Calculated properties

## the gas-phase ion-pair formation e⁻ + PCl5 → PCl4⁺ + Cl⁻ + e⁻
CCSD(T)//ωB97X-D3(BJ) results
remark: not checked against measurements
thermochemical threshold energy at 0 K: 5.68 eV

## reaction InBr3(C2H4)(g) + e⁻ → InBr2(C2H4)⁺(g) + Br(g) + 2e⁻
ωB97M-V//ωB97X-D3(BJ) results
remark: not checked against measurements
thermochemical threshold energy at 0 K: 10.31 eV